Formula  Space group  Case  Method  Result
F5In2OW  I4mm  at 12 GPa  DFT (r2SCAN)  relative change in volume ΔV/V_0 -25.85 %
Al3Nb2Ni  P63/mmc  -1.2% (10-10) biaxial strain  DFT-PBEsol  mean atomic volume 14.3 Å3/atom